hybrid DFT (HSE06) gives a zinc–yttrium defect pair (Zn_Al–Y_Al) in sapphire (aluminium oxide) (charge 0, spin 1/2, about C1 symmetry, nucleus: Al with 6 O at 1.82 to 1.98 Å, 1.98 Å from the atom with the most spin) (remark: the isotropic part lacks core polarization) an isotropic ²⁷Al hyperfine coupling a of -13.2 MHz and an axial ²⁷Al hyperfine coupling b (A∥ = a + 2b) of 0.66 MHz.